DFT results

MgPb2SSe2 (No. 44), (100)-oriented surface, 4.1 Å film | r2SCAN meta-GGA | average nearest-neighbor distance ⟨d_NN⟩ 2.593 Å | extent of the slab's atomic coordinates along the surface normal 2.452 Å | shortest nearest-neighbor distance 2.377 Å
AuLaPdSn2 (No. 11), (010)-oriented surface, 4.6 Å film | r2SCAN meta-GGA | average nearest-neighbor distance ⟨d_NN⟩ 2.780 Å | extent of the slab's atomic coordinates along the surface normal 2.941 Å | shortest nearest-neighbor distance 2.678 Å
CaClCs2I3 (No. 71), (010)-oriented surface, 12.1 Å film | HSE06 hybrid DFT | average nearest-neighbor distance ⟨d_NN⟩ 3.202 Å | extent of the slab's atomic coordinates along the surface normal 9.968 Å | shortest nearest-neighbor distance 2.706 Å
Ca2O6PbSn (No. 14), (010)-oriented surface, 5.8 Å film | HSE06 hybrid DFT | average nearest-neighbor distance ⟨d_NN⟩ 2.062 Å | extent of the slab's atomic coordinates along the surface normal 4.873 Å | shortest nearest-neighbor distance 1.943 Å
Ag3ZnIn3 (P63/mmc), (0001) surface, 8.9 Å film | r2SCAN meta-GGA | average nearest-neighbor distance ⟨d_NN⟩ 2.761 Å | extent of the slab's atomic coordinates along the surface normal 6.823 Å | shortest nearest-neighbor distance 2.696 Å
IrRh2 (No. 141), (001)-oriented surface, 5.7 Å film | r2SCAN meta-GGA | average nearest-neighbor distance ⟨d_NN⟩ 2.637 Å | extent of the slab's atomic coordinates along the surface normal 3.703 Å | shortest nearest-neighbor distance 2.626 Å
GaHf3N (No. 63), (110)-oriented surface, 9.5 Å film | r2SCAN meta-GGA | average nearest-neighbor distance ⟨d_NN⟩ 2.287 Å | extent of the slab's atomic coordinates along the surface normal 8.403 Å | shortest nearest-neighbor distance 2.057 Å
NiRh5, (110) thin film, about 8 Å thick ({100} on the underlying cubic axes), with Pt for the outermost Ni | DFT (PBEsol) | average nearest-neighbor distance ⟨d_NN⟩ 2.598 Å | distance between the outermost atomic planes 5.708 Å | substituent–host nearest-neighbor distance in the film 2.606 Å
F6SrTe (No. 12), (010)-oriented surface, 9.5 Å film | HSE06 hybrid DFT | average nearest-neighbor distance ⟨d_NN⟩ 2.100 Å | extent of the slab's atomic coordinates along the surface normal 9.172 Å | shortest nearest-neighbor distance 1.900 Å
Mo4V3 (No. 139), (100)-oriented surface, 4.6 Å film | r2SCAN meta-GGA | average nearest-neighbor distance ⟨d_NN⟩ 2.527 Å | extent of the slab's atomic coordinates along the surface normal 2.953 Å | shortest nearest-neighbor distance 2.496 Å
MgPb4S4Se (No. 44), (100)-oriented surface, 4.1 Å film | r2SCAN meta-GGA | average nearest-neighbor distance ⟨d_NN⟩ 2.614 Å | extent of the slab's atomic coordinates along the surface normal 2.760 Å | shortest nearest-neighbor distance 2.371 Å
Ag2KPSe4 (No. 121), (100)-oriented surface, 6.8 Å film | HSE06 hybrid DFT | average nearest-neighbor distance ⟨d_NN⟩ 2.471 Å | extent of the slab's atomic coordinates along the surface normal 6.230 Å | shortest nearest-neighbor distance 2.197 Å
CoGeZr (No. 62), (010)-oriented surface, 7.8 Å film | r2SCAN meta-GGA | average nearest-neighbor distance ⟨d_NN⟩ 2.426 Å | extent of the slab's atomic coordinates along the surface normal 6.320 Å | shortest nearest-neighbor distance 2.311 Å
BaO6RuV (No. 149), (11-20)-oriented surface, 5.1 Å film | HSE06 hybrid DFT (remark: not the ground state) | average nearest-neighbor distance ⟨d_NN⟩ 1.833 Å | extent of the slab's atomic coordinates along the surface normal 4.581 Å | shortest nearest-neighbor distance 1.604 Å
barium monosilicide (No. 62), (010)-oriented surface, 4.1 Å film | DFT (PBEsol) | average nearest-neighbor distance ⟨d_NN⟩ 2.746 Å | extent of the slab's atomic coordinates along the surface normal 2.566 Å | shortest nearest-neighbor distance 2.255 Å
iron tetraboride (No. 58), (001)-oriented surface, 7.5 Å film | DFT (PBEsol) | average nearest-neighbor distance ⟨d_NN⟩ 1.732 Å | extent of the slab's atomic coordinates along the surface normal 5.782 Å | shortest nearest-neighbor distance 1.635 Å